Calculated properties

- monoclinic HfO2 (P21/c), interstitial N, net spin 1 μB at charge -2 and 0 μB at charge -3: r²SCAN + one-dimensional multiphonon theory with HSE06 coupling (remark: one charge is never the lowest (negative U); the same atoms are lower as another defect; the carrier changes its orbital on the way; the host also self-traps holes; from an extrapolated curve; other routes probably dominate; such values missed their lab check badly, and real capture can be far faster) direct multiphonon hole capture cross-section at 300 K, charge state -3 6.7e-16 cm²
- 4H-SiC, W at an interstitial site (W_i), spin magnetic moments of 1 and 0 μB in charge states +1 and 0, respectively: HSE06 + one-dimensional multiphonon theory (remark: other routes probably dominate; such values missed their lab check badly, and real capture can be far faster) direct non-radiative multiphonon capture cross-section for electrons at 300 K, defect initially in charge state +1 1.6e-18 cm², direct non-radiative multiphonon capture cross-section for electrons at 150 K, defect initially in charge state +1 1.6e-18 cm², direct non-radiative multiphonon capture cross-section for electrons at 450 K, defect initially in charge state +1 2.2e-18 cm², direct multiphonon electron capture coefficient at 300 K for the defect in charge state +1 3.1e-11 cm³/s, local Arrhenius activation energy of the electron-capture cross-section σn at about 300 K, trap charge +1 before capture 0.01 eV
- β-Si3N4 (P63/m), P on N's site, on the N site with 3 Si neighbours at a mean 1.73 Å, net spin 1 μB at charge +1 and 0 μB at charge 0, in a metastable form at charge 0: HISS + one-dimensional multiphonon theory with HSE06 coupling (remark: one charge is never the lowest (negative U); such values missed their lab check badly, and real capture can be far faster) direct multiphonon hole capture cross-section at 300 K, charge state 0 1.5e-20 cm²
- wurtzite GaN, Ge at the N position (Ge_N), total magnetization (μB): 1 for q = +4, 2 for q = +3, metastable minimum for q = +4: DD-r²SCAN + one-dimensional multiphonon theory with HSE06 coupling (remark: it has rearranged away from the named sites; one charge is never the lowest (negative U); the same atoms are lower as another defect; the spin is unsure; one vibration describes it poorly; from an extrapolated curve; other routes probably dominate; depends on where the coupling is taken; such values missed their lab check badly, and real capture can be far faster) direct non-radiative multiphonon capture cross-section for electrons at 300 K, defect initially in charge state +4 6.3e-21 cm²
- B4 ZnO, Ag at the Zn position (Ag_Zn), spin magnetic moments of 1 and 0 μB in charge states 0 and -1, respectively: HISS + one-dimensional multiphonon theory with HSE06 coupling (remark: depends on where the coupling is taken; such values missed their lab check badly, and real capture can be far faster) direct non-radiative multiphonon capture cross-section for electrons at 300 K, defect initially in charge state 0 9.5e-19 cm²
- zinc-blende SiGe, pair made of a Ge vacancy and F at an interstitial site (V_Ge–F_i), ordered-alloy cell, N↑ − N↓ equivalent to 0 μB with defect charge +1 and 1 μB with defect charge 0: DD-r²SCAN + one-dimensional multiphonon theory with HSE06 coupling (remark: the same atoms are lower as another defect; one charge is never the lowest (negative U); such values missed their lab check badly, and real capture can be far faster) direct multiphonon hole capture cross-section at 300 K, charge state 0 1.9e-14 cm²
- α-quartz SiO2, pair made of B at the Si position and H at an interstitial site (B_Si–H_i), spin magnetic moments of 1 and 0 μB in charge states +1 and 0, respectively: HISS + one-dimensional multiphonon theory with HSE06 coupling (remark: one vibration describes it poorly; from an extrapolated curve; near or past the s-wave limit, so it only shows fast capture; such values missed their lab check badly, and real capture can be far faster) direct multiphonon hole capture cross-section at 300 K, charge state 0 4.8e-18 cm²
- Si-I, Sn-vacancy complex (Sn_Si–V_Si), spin magnetic moments of 2 and 1 μB in charge states 0 and -1, respectively: HSE06 + one-dimensional multiphonon theory (remark: it has rearranged away from the named sites; the spin is unsure; from an extrapolated curve; other routes probably dominate; such values missed their lab check badly, and real capture can be far faster) direct non-radiative multiphonon capture cross-section for electrons at 300 K, defect initially in charge state 0 4.4e-22 cm², direct non-radiative multiphonon capture cross-section for electrons at 150 K, defect initially in charge state 0 9.4e-24 cm², direct non-radiative multiphonon capture cross-section for electrons at 450 K, defect initially in charge state 0 7.9e-21 cm², direct multiphonon electron capture coefficient at 300 K for the defect in charge state 0 9e-15 cm³/s, local Arrhenius activation energy of the electron-capture cross-section σn at about 300 K, trap charge 0 before capture 0.18 eV